Computed values

At the vdW-DF2 level, MoW3O6 in R3 (remark: doubtful: it includes the strain energy of another functional's geometry) shows an enthalpy of formation of -1.89 eV per atom.

According to HSE06, Li₂Ga₂S₃Se in No. 5 has an enthalpy of formation of -1.13 eV per atom.

According to vdW-DF-cx, Hf₂Ru₆C in No. 225 (remark: doubtful: it includes the strain energy of another functional's geometry) has an enthalpy of formation of -0.36 eV per atom.

At the LDA level, SrPt2Cu3 in P6/mmm (remark: doubtful: it includes the strain energy of another functional's geometry) shows an enthalpy of formation of -0.31 eV per atom.

According to HSE06, ZrPd₂Au in No. 139 has an enthalpy of formation of -0.86 eV per atom.

According to HSE06, CuInSn in No. 216 (remark: doubtful: it includes the strain energy of another functional's geometry) has an enthalpy of formation of -0.02 eV per atom.

According to rev-vdW-DF2, Ba2Mn2FeCoP4 in C222 (remark: doubtful: it includes the strain energy of another functional's geometry) has an enthalpy of formation of -0.87 eV per atom.

According to LDA, ScGa₂AlSb₄ in No. 12 (remark: doubtful: it includes the strain energy of another functional's geometry) has an enthalpy of formation of -0.14 eV per atom.

At the PET-MAD-S 1.6 (machine-learned potential) level, Mg2PtCu in Fm-3m shows an enthalpy of formation of -0.55 eV per atom.

According to r2SCAN, CaIr2SiP in I4mm has an enthalpy of formation of -0.99 eV per atom.

According to LDA, Sr₂PdPtGe₆ in No. 38 has an enthalpy of formation of -0.67 eV per atom.

According to HSE06, CsRbAuI in No. 216 has an enthalpy of formation of -0.95 eV per atom.

At the AM05 level, AgAlTe₂ in No. 156 shows an enthalpy of formation of -0.20 eV per atom.

According to r2SCAN+D3(BJ)-ATM, TiCuGa₂ in No. 123 has an enthalpy of formation of -0.42 eV per atom.

According to RPA@r2SCAN, Ca₂IrH₅ in No. 107 has an enthalpy of formation of -0.62 eV per atom.

At the PBEsol level, LaCa in No. 166 shows an enthalpy of formation of 0.09 eV per atom.